First-principles data

[r2SCAN+rVV10] BeLiSb (R3m), (0001) face, alt. termination: surface energy = 0.71 J/m²
[r2SCAN+rVV10] Mo2O5F2 (Cm): formation energy = -2.23 eV per atom
[r2SCAN with independent particles and HSE06's gap, where absorption reaches 1 per μm] WYB4 (Pbam), gap: HSE06, wavelength: 285, thickness: 500 (remark: by direct transitions alone, 0.17 eV above the indirect gap): photon energy at which absorption reaches 1 per μm = 0.58 eV
[DFT-r2SCAN] NiKF5 (P212121): net magnetic moment = 0.00 μB per atom